Computed values

Formula & Space group & System & Method & Remark & Result \\
\hline
an extra Ir atom in amorphous SiOCN with 11% H & - & mean over cells' lowest sites & r²SCAN+rVV10 on r²SCAN geometries & not checked against measurements; the glass is a bond-switching model; charge or spin leaves the guest in some cells; inside a band & charge-state transition level (3+/2+) referenced to the VBM -0.65 eV \\
Ge atom migration along the coincidence-matched Rh(111)/TiN(111) heterointerface with Ti-terminated TiN & - & 16:13 coincidence cell, rotation angle 13.9°, TiN strained by -0.4% and -0.4% & RPBE & the same calculation in r2SCAN missed its lab check; an idealized interface; metastable, as the host can rebuild around the defect & energy of the Ge–vacancy pair on the Rh lattice sites above the Ge ground-state configuration there 1.20 eV \\
wurtzite GaN with Sr on 25% of the cation sites and Ti on 25% of the cation sites & - & stress-free, one quasi-random Ga24Sr12Ti12N48 cell, single domain & HSE & not checked against measurements & elastic stiffness constant C$_{11}$ 214 GPa; elastic stiffness constant C$_{12}$ 114 GPa; elastic stiffness constant C$_{13}$ 96 GPa; elastic stiffness constant C$_{33}$ 201 GPa; elastic stiffness constant C$_{44}$ 61 GPa \\
polar orthorhombic HfO$_2$ & Pca2$_1$ & scandium atom occupying a hafnium lattice site neighboring a fluorine atom occupying an oxygen lattice site (ScHf–FO), charge +1, spin 1/2, on the O site with 3 Hf at a mean 2.10 Å, about C1 symmetry, nucleus: Sc with 6 O at 2.08 to 2.27 Å and 1 F at 2.15 Å, part of the defect, 2.27 Å from the atom with the most spin & r²SCAN on HSE06 geometries & a lower, rearranged state exists; the electron may be partly the host's own & net unpaired spin inside the atomic Voronoi polyhedron -0.008 electrons \\
α-Al$_2$O$_3$ & R-3c & zinc atom occupying an aluminum lattice site neighboring a gallium atom occupying an aluminum lattice site (ZnAl–GaAl), charge +1, spin 1, about C1 symmetry, nucleus: O with 2 Al at 1.85 to 1.94 Å, 1 Zn at 1.92 Å and 1 Ga at 2.08 Å, 2.86 Å from the atom with the most spin & HSE & HSE06, which gave the structure, may spread the hole too far & oxygen-17 hyperfine interaction tensor eigenvalue closest to zero 4.57 MHz; ¹⁷O HFC principal value A$_{ii}$ (second largest in magnitude) 6.30 MHz; largest-magnitude principal value of the ¹⁷O hyperfine tensor -44.2 MHz; core correction A$_{1c}$ to the ¹⁷O Fermi-contact hyperfine coupling 14.4 MHz \\
SrTiO$_3$ (amorphous) & - & reaction Ti-O + H2 → Ti-H + H-O of one molecule with one Ti-O bond, at one 1.84 Å bond picked for a low product, with the attacked Ti bonded to 5 O, and the leaving O to 1 Ti and 4 Sr at angles of 89°, 95°, 105° and 159° to the bond & r²SCAN on r²SCAN+rVV10 geometries & barely checked against measurements; a learned potential made the glass; other bonds change too; probably about 0.2 eV too low, to judge by coupled cluster on molecules; the search is unsure in glasses with a metal; reducing the cations instead may be far more favourable; the attacked bond doesn't fully break & energy of the activated complex relative to the free gas and the bare glass 1.31 eV \\
O vacancy near the interface of a SiO$_2$ layer on the polar faces of Al$_{0.25}$Ga$_{0.75}$N & - & 4.4 Å inside a-SiO$_2$, from interface 1, the metal face (0001) of Al$_{0.25}$Ga$_{0.75}$N against SiO$_2$, at a 2-fold Si-coordinated site & r²SCAN & one site in one model; shallow levels aren't counted; includes a wider rearrangement of the stack & preferred charge state in the p-type limit (Fermi level at the Al$_{0.25}$Ga$_{0.75}$N VBM) 2 e; lowest-energy charge state with the Fermi level at the Al$_{0.25}$Ga$_{0.75}$N CBM 0.00 e \\
reaction CH3OH* → CH3* + OH* on Rh(211) precovered with 1.7 (MeCp) per nm² & - & 1.78 nm² surface supercell & harmonic transition-state theory on RPBE//rev-vdW-DF2 & the layer has a lower arrangement that the search missed; a lower path, on which other bonds change too, may exist & decadic logarithm of the forward rate coefficient in s⁻¹ at 200 °C -5.3; decadic logarithm of the forward rate coefficient in s⁻¹ at 300 °C -2.2; decadic logarithm of the forward rate coefficient in s⁻¹ at 400 °C 0.0; log10 of the site-normalized backward rate constant in s⁻¹ at unit coverages, 300 °C -12.1; decadic logarithm of the reactive sticking coefficient at 300 °C in the absence of blocking by the layer -17.5 \\
polar o-phase (Pca21) ZrO$_2$ (100) film with 6 layers of metal ions and vacuum on both sides & - & polar axis c, 1×2 cell, bare, doped with 1 N for O and 1 F for O per 51 Å² cell, dopants in the second cation layer & r²SCAN+rVV10 & not checked against measurements; the doped film is only metastable & ⟨CN⟩(F–cation) 3; mean distance from F to its bonded neighbours 2.290 Å; mean net atomic charge of F from Bader analysis -0.82 e; ⟨CN⟩(N–cation) 4; mean distance from N to its bonded neighbours 2.150 Å; mean net atomic charge of N from Bader analysis -1.66 e \\
4H-SiC & - & chlorine atom occupying a carbon lattice site neighboring an arsenic atom occupying a silicon lattice site (ClC–AsSi), most stable configuration of each charge state & HSE & not checked against measurements & hydrostatic strain-induced shift in formation energy for charge state q = +2 at ΔV/V = -1.5%, with E$_F$ at the valence band maximum 324 meV; hydrostatic strain-induced shift in formation energy for charge state q = +2 at ΔV/V = +1.5%, with E$_F$ at the valence band maximum -319 meV; E$_{form}$(ε$_{biax}$ = -2%) − E$_{form}$(ε$_{biax}$ = 0), (001) plane, q = +2, E$_F$ = E$_V$ 953 meV; E$_{form}$(ε$_{biax}$ = +2%) − E$_{form}$(ε$_{biax}$ = 0), (001) plane, q = +2, E$_F$ = E$_V$ -630 meV; change in defect formation energy at -1% strain under uniaxial stress along [100] for charge state +2, most favorable orientation, Fermi level at the VBM 272 meV; change in defect formation energy at +1% strain under uniaxial stress along [100] for charge state +2, most favorable orientation, Fermi level at the VBM -101 meV \\
Sb on the Si sublattice at the coincidence interface of Si-terminated CoSi$_2$(111) against a graphene bilayer & - & 1 solute atom/1.10 nm², supercell matching 3:7 surface cells, rotation θ = 10.9°, ε(graphene) = 0.1%, 0.1% & rev-vdW-DF2 & the same calculation in r2SCAN missed its lab check; an idealized interface, with no sites tried inside the graphene & change in work of separation per solute atom (Rice-Wang model, solute left on the graphene surface, negative for embrittlement) 4.51 eV \\
W$_2$C & P-31m & chromium atom occupying a tungsten lattice site (CrW) & PBEsol on r²SCAN geometries & not checked against measurements & defect formation energy of dissolved Cr, chemical potentials fixed by bulk Cr and bulk W 0.08 eV \\
surface step Al(CH$_3$)$_2$Cl(ads) → Al(CH$_3$)Cl(ads) + CH$_3$(ads) on Al/Rh-terminated RhAl(110) with a preadsorbed Cl coverage of 5.9 nm⁻² & - & 1.01 nm² surface supercell & harmonic transition-state theory on rev-vdW-DF2 & this method missed its lab check on clean surfaces' barriers; the barrier may be too high, as the path starts above the reactants' lowest state; the layer rearranges into a higher form than its reference, and a lower one may exist; may be too fast, as any rise to the separated fragments isn't counted & decadic logarithm of the reactive sticking coefficient at 300 °C in the absence of blocking by the layer -0.9 \\
ordered Hf$_{0.5}$Zr$_{0.5}$O$_2$ & Pc & hydrogen interstitial neighboring a tantalum atom occupying a hafnium lattice site (H$_\text{i}$–Ta$_\text{Hf}$), polar orthorhombic phase, alternating Hf/Zr (001) layers, charge state -2 & r²SCAN & - & Bader charge on a single O atom at 4.3 Å from the defect centre -1.34 e; Bader charge on a single O atom at 4.6 Å from the defect centre -1.34 e; Bader charge on a single Hf atom at 4.7 Å from the defect centre 2.65 e; Bader charge on a single Zr atom at 4.7 Å from the defect centre 2.65 e \\
interstitial H in the GeO$_2$/Ge(111) interface region & - & d = 6.2 Å into Ge, interface 1, q = +1: bonded to 2 Ge, q = -1: bonded to 1 Ge, E$_F$ at VBM of Ge, referenced to H$_2$ molecules & HSE & one site in one model; not checked against measurements & formation energy of the defect with charge q = +1 1.23 eV; formation energy of the defect with charge q = 0 1.74 eV; formation energy of the defect with charge q = -1 1.86 eV \\
elementary step OC(O)CFO* + * → CFC(O)O* + O* on Ir(100) & - & - & optB88-vdW//rev-vdW-DF2 & the same calculation in rev-vdW-DF2 missed its lab check & E$_a$ from the adsorbed reactant 0.83 eV \\